{"formula": "monoclinic InTaO4 (indium orthotantalate)", "sg": "C2/m, monoclinic", "case": "Hf_Ta, 1-in-6 replacement", "xc": "WC", "net μ_spin per cell [Bohr magnetons]": 1, "largest local magnetic moment (spin contribution) [Bohr magnetons]": 0.671}
{"formula": "tetragonal HgCr2O4 (mercury chromite)", "sg": "I4_1/amd, tetragonal", "xc": "DFT-r2SCAN", "a-axis lattice constant [Å]": 6.160, "length of lattice vector c [Å]": 8.622}